First-principles data

the hafnium zirconium tungsten carbide HfZrW₂C₂ (space group P3m1) (m/n superlattice, m = 1, n = 1) was studied in WC, where its density of states within about 0.4 eV of the Fermi level equals 0.508 states/eV per atom.
Within PET-OMat-S (machine-learned potential), Ni3Sn2BiSb (space group Cm) (1 + 1 superlattice) is found to have an elastic Debye temperature of 248.9 K.
Within HSE06, a 2D sheet of MoSeTe (180°-twisted bilayer, Te-on-Mo stacking) is found to have a theoretical smallest direct gap of 1.196 eV.
Within PW91, a sheet of WS2 (two layers, parallel, S over W) (remark: doubtful) is found to have an ionization potential of 5.33 eV.